DFT results

At the HSE06 hybrid DFT level, a (110) film of LaIn (about 14 Å thick) shows a DOS within ~0.2 eV of EF of 0.410 states/eV per atom. At the HSEsol level, IrWO5 in Amm2 shows a DOS within ~0.4 eV of EF of 0.184 states/eV per atom. At the HSE06 hybrid DFT level, the (101) surface plane of Mg5Pt3 in I4/mcm (11.7 Å thin film) (remark: doubtful) shows a DOS within ~0.2 eV of EF of 0.353 states/eV per atom. At the HSE12s level, sulfur-site selenium (site 2 of 3) in Sc5GeS5 in C2/m (1 in every 20 substituted) shows a DOS within ~0.4 eV of EF of 0.186 states/eV per atom.